At the SevenNet-l3i5 (machine-learned potential) level, the Y3Cu4Zn2 (010) surface (C2/m, #12) (slab thickness = 6.4 Å) shows a surface energy of 0.93 J/m2.